Task: estimate the GGA-PBEsol result for VMnAl2 (space group F-43m) (-1% uniaxial deformation along [110]).
Answer: energy relative to the unstrained structure 0.687 meV per atom and uniaxial tensile stress (negative in compression) -1.734 GPa

Task: estimate the GGA-PBEsol result for CuBS2 (space group I-42d) (under biaxial strain of +0.75% in the (100) plane).
Answer: energy relative to the unstrained structure 0.886 meV per atom and average of the two in-plane principal stresses (tension taken as positive) 1.369 GPa

Q: What does rVV10 give for Li2TeIBr5 (space group Cm) (-2% uniaxial deformation along [100])?
A: The energy relative to the unstrained structure is 1.242 meV per atom and the uniaxial tensile stress (negative in compression) is -0.690 GPa.

Q: What does LAK give for TaMnIrAl (space group F-43m) (+1.5% uniaxial deformation along [111])?
A: The energy relative to the unstrained structure is 3.554 meV per atom and the uniaxial tensile stress (negative in compression) is 5.308 GPa.

Task: estimate the r²SCAN result for SrTiF6 (space group R-3m) (under biaxial strain of -1.5% in the (0001) plane).
Answer: energy relative to the unstrained structure 2.939 meV per atom and average of the two in-plane principal stresses (tension taken as positive) -2.560 GPa

Task: estimate the r²SCAN+D3(BJ)+SOC result for 1T-HfSe2 (space group P-3m1) (under biaxial strain of -1.2% in the (0001) plane).
Answer: energy relative to the unstrained structure 3.427 meV per atom and average of the two in-plane principal stresses (tension taken as positive) -1.853 GPa

Task: estimate the r²SCAN result for zinc-blende ZnS (space group F-43m) (+1% uniaxial strain along [001]).
Answer: energy relative to the unstrained structure 0.368 meV per atom and uniaxial tensile stress (negative in compression) 0.610 GPa

Q: What does SevenNet-0 (machine-learned potential) give for VCrNi8 (space group P4/m) (under biaxial strain of -2.4% in the (001) plane)?
A: The energy relative to the unstrained structure is 7.570 meV per atom and the average of the two in-plane principal stresses (tension taken as positive) is -5.122 GPa.

Task: estimate the r²SCAN+D3(BJ)-ATM result for In5Ga2P5As2 (space group R3m) (biaxially strained by +1.5% in the (0001) plane, cell otherwise fixed).
Answer: energy relative to the unstrained structure 5.687 meV per atom and average of the two in-plane principal stresses (tension taken as positive) 2.383 GPa

Task: estimate the r²SCAN+rVV10 result for wurtzite MgSe (under biaxial strain of -0.75% in the (11-20) plane).
Answer: energy relative to the unstrained structure 0.631 meV per atom and average of the two in-plane principal stresses (tension taken as positive) -0.510 GPa

Task: estimate the SevenNet-0+D3(BJ) (machine-learned potential) result for antifluorite Mg2C (under biaxial strain of -1.5% in the (001) plane).
Answer: energy relative to the unstrained structure 6.298 meV per atom and average of the two in-plane principal stresses (tension taken as positive) -5.429 GPa

Q: What does r²SCAN give for MgCdZn2S4 (space group R3m) (-3.6% uniaxial deformation along [11-20])?
A: The energy relative to the unstrained structure is 6.504 meV per atom and the uniaxial tensile stress (negative in compression) is -2.699 GPa.

Q: What does LDA give for Hf2GeN4 (space group I-42d) (+2.4% strain along [001], no Poisson relaxation)?
A: The energy relative to the unstrained structure is 6.243 meV per atom and the uniaxial tensile stress (negative in compression) is 6.797 GPa.

Task: estimate the r²SCAN result for Zn2STe (space group P-4m2) (+0.8% uniaxial deformation along [001]).
Answer: energy relative to the unstrained structure 0.210 meV per atom and uniaxial tensile stress (negative in compression) 0.405 GPa

Task: estimate the HSE result for MoP2 (space group C2/m) (under biaxial strain of -3% in the (001) plane).
Answer: energy relative to the unstrained structure 35.22 meV per atom and average of the two in-plane principal stresses (tension taken as positive) -13.92 GPa

Task: estimate the r²SCAN result for K2Na2MgZn3P4 (space group Fmm2) (+1% uniaxial deformation along [100]).
Answer: energy relative to the unstrained structure 0.527 meV per atom and uniaxial tensile stress (negative in compression) 0.772 GPa

Q: What does PET-OMat-S (machine-learned potential) give for MgZnSe2 (space group P-4m2) (under biaxial strain of +2.25% in the (001) plane)?
A: The energy relative to the unstrained structure is 4.543 meV per atom and the average of the two in-plane principal stresses (tension taken as positive) is 1.243 GPa.

Task: estimate the GGA-PBEsol result for MgHg5Se4Te2 (space group P3m1) (under biaxial strain of +1% in the (0001) plane).
Answer: energy relative to the unstrained structure 1.464 meV per atom and average of the two in-plane principal stresses (tension taken as positive) 0.770 GPa

Task: estimate the vdW-DF3-opt2 result for cubic HgTe (space group F-43m) (under biaxial strain of +1% in the (110) plane).
Answer: energy relative to the unstrained structure 1.201 meV per atom and average of the two in-plane principal stresses (tension taken as positive) 0.563 GPa

Q: What does r²SCAN give for Si2CSn (space group Fmm2) (+1.2% biaxial strain in the (001) plane)?
A: The energy relative to the unstrained structure is 3.486 meV per atom and the average of the two in-plane principal stresses (tension taken as positive) is 2.497 GPa.

Task: estimate the GGA-PBEsol result for MgMoN2 (space group P63/mmc) (+4.5% biaxial strain in the (10-10) plane, other dimensions held).
Answer: energy relative to the unstrained structure 68.09 meV per atom and average of the two in-plane principal stresses (tension taken as positive) 22.75 GPa

Task: estimate the r²SCAN+D3(BJ)-ATM result for sinoite (Si2N2O) (under biaxial strain of -0.8% in the (100) plane).
Answer: energy relative to the unstrained structure 1.355 meV per atom and average of the two in-plane principal stresses (tension taken as positive) -2.311 GPa

Task: estimate the r²SCAN result for SnGe4Se4Te (space group R3m) (biaxially strained by +1.5% in the (0001) plane, cell otherwise fixed).
Answer: energy relative to the unstrained structure 3.959 meV per atom and average of the two in-plane principal stresses (tension taken as positive) 1.608 GPa

Task: estimate the LDA result for Tl3In2Cl2Br3 (space group Cm) (under biaxial strain of +2.4% in the (001) plane).
Answer: energy relative to the unstrained structure 2.373 meV per atom and average of the two in-plane principal stresses (tension taken as positive) 0.492 GPa

Q: What does MACE-MPA-0 (machine-learned potential) give for In2BNP2 (space group Cm) (-2.25% strain along [001], no Poisson relaxation)?
A: The energy relative to the unstrained structure is 2.905 meV per atom and the uniaxial tensile stress (negative in compression) is -2.421 GPa.

Task: estimate the r²SCAN+SOC result for InAu2Sb (space group R-3m) (+2.4% uniaxial deformation along [1-100]) (remark: doubtful).
Answer: energy relative to the unstrained structure 1.410 meV per atom

Task: estimate the r²SCAN+D3(BJ) result for monoclinic In2Ge2O7 (under biaxial strain of +1.5% in the (001) plane).
Answer: energy relative to the unstrained structure 3.446 meV per atom and average of the two in-plane principal stresses (tension taken as positive) 2.826 GPa

Task: estimate the r²SCAN result for orthorhombic MgSiN2 (under biaxial strain of +0.8% in the (001) plane).
Answer: energy relative to the unstrained structure 1.756 meV per atom and average of the two in-plane principal stresses (tension taken as positive) 3.274 GPa

Task: estimate the GFN1-xTB (tight binding) result for Ga5AlP2As4 (space group R3) (+3.6% strain along [1-100], no Poisson relaxation).
Answer: energy relative to the unstrained structure 9.154 meV per atom and uniaxial tensile stress (negative in compression) 3.442 GPa

Task: estimate the GGA-PBEsol result for Ti4RuPd (space group P4/mmm) (under biaxial strain of -2% in the (001) plane).
Answer: energy relative to the unstrained structure 10.20 meV per atom and average of the two in-plane principal stresses (tension taken as positive) -5.107 GPa

Q: What does r²SCAN give for CuAlSTe (space group Cc) (under biaxial strain of +3% in the (001) plane)?
A: The energy relative to the unstrained structure is 9.519 meV per atom and the average of the two in-plane principal stresses (tension taken as positive) is 2.188 GPa.

Q: What does r²SCAN give for Cs2TiSe3 (space group Cmcm) (under biaxial strain of -1% in the (010) plane)?
A: The energy relative to the unstrained structure is 0.994 meV per atom and the average of the two in-plane principal stresses (tension taken as positive) is -0.454 GPa.